{"formula": "the reaction H2* → 2 H* on Ru(10-15) precovered with 1.8 dmpd per nm²", "case": "1.69 nm² cell, dmpd: 2,4-dimethylpentadienyl", "xc": "r²SCAN+rVV10//rev-vdW-DF2", "remark": "the same calculation in rev-vdW-DF2 missed its lab check on clean surfaces' barriers; any barrier to entering the layer is left out; the top lies below the separated reactants or products", "E_TS − E(gas-phase reactant) [eV]": -0.72}
{"formula": "reaction Rh(cod)(Cp)* → Rh(cod)* + (Cp)* on Rh(211) precovered with 7.9 O per nm²", "case": "1.78 nm² cell, cod: 1,5-cyclooctadiene", "xc": "RPBE//rev-vdW-DF2", "remark": "the layer rearranges into a higher form than its reference, and a lower one may exist; the top lies below the separated reactants or products", "E_TS − E(gas-phase reactant) [eV]": 2.16, "ΔE_a,app (covered − clean), with gas-phase reference states [eV]": 1.89}
{"formula": "elementary step Mo((CH3)3CN)2(N(CH3)2)2(ads) → Mo((CH3)3CN)2(CH3NCH2)(N(CH3)2)(ads) + H(ads) on CN-precovered Mo(110) (4.6 CN nm⁻²)", "case": "periodic surface cell of 1.75 square nanometres", "xc": "RPBE//rev-vdW-DF2", "remark": "the surface itself rearranges; the layer rearranges into a higher form than its reference, and a lower one may exist", "E_TS − E(gas-phase reactant) [eV]": 3.22}